Computed values

With VASP (PBEsol, Makov-Payne), we obtain for VO3 (threefold site) adjacent to Ti and Mg in HfO2 with Δμ(O) = −2 eV a U value of the defect of 0.538 eV and a binding energy E_bind of 2.29 eV.